According to HSE06@PBE, In4Ga3AlN8 [P-4, tetragonal] has a calculated max. energy gap near E_F of 1.458 eV and a calculated gap between the highest occupied and lowest unoccupied levels of 1.458 eV.